SnZnTe2 (R3m) (at 1 GPa) was studied in r2SCAN+rVV10, where its volume equals 31.5 Å³ per atom.

MgSnP$_{2}$O$_{8}$ (C2/m) was studied in r2SCAN+rVV10, where its volume equals 11.2 Å³ per atom.